Q: What does PW91 give for InW$_3$ (Fm-3m) (remark: doubtful: the cell and its end members may not have kept one structure)?
A: The mixing energy relative to W and In in the Im-3m structure is 580.7 meV per atom.